formula; symmetry; functional; result
Ta7N9(10-1) surface; C2/m, monoclinic; r2SCAN meta-GGA; vacuum work function 3.50 eV
Nb3Pd7Te2; P-4m2, tetragonal; r2SCAN meta-GGA; net spin moment 0.00 Bohr magnetons per atom
KNa2Y3Hg4; P4/nmm; r2SCAN+rVV10; "density ρ 6.06 g/cm3; energy relative to competing phases 35 meV per atom; E_coh per atom 2.31 eV per atom; total DOS at the Fermi energy 0.61 per eV per atom"
AgCu9Be5Si5Te20; I-4; r2SCAN+rVV10; bulk modulus K 61 GPa